Simulation summary

MACE-MPA-0+D3(BJ) (machine-learned potential) run on HfZrTiGeO8 (I-4) finished: energy of mixing from HfZrGe2O8 and HfZrTi2O8 in the I-4 structure = -1.088 meV/atom